Computed values

crystal; space group; case; theory; remark; result
In2Bi4S9; P-3c1; -; r²SCAN+rVV10; without LO-TO splitting; highest phonon wavenumber at q = 0 (without LO–TO splitting) 312 1/cm
Zn2Al2S5; P21; -; r²SCAN; -; "high-frequency dielectric constant 4.84; ε_ion 2.76; real part of the refractive index 2.20; n_max − n_min 0.021; sub-gap reflectivity R 0.141; electronic polarizability 25.1 Å³ per formula unit"
ZnGdCsTe3; Cmcm; 300 K; r²SCAN+rVV10; -; "κL,a 1.7 W/m-K; b-axis lattice thermal conductivity 0.44 W/m-K; lattice thermal conductivity κl in the c direction 1.0 W/m-K"
CuK2Br3; Pnma; -; r²SCAN+rVV10; without LO-TO splitting; highest phonon wavenumber at q = 0 (without LO–TO splitting) 171 1/cm